gaseous MnCp(CO)(PF3)⁺, quartet, cation of: carbonyl(cyclopentadienyl)(trifluorophosphine)manganese | r²SCAN-D4//ωB97X-D3(BJ) (remark: a ground state's spin is unsure) | E(sextet) − E(quartet): 0.61 eV